Crystal; Space group; System; Method; Calculated minimum direct band gap [eV]
Y4Te3S4; C2/m; +1.2% shear strain between [100] and [010]; LAK; 1.887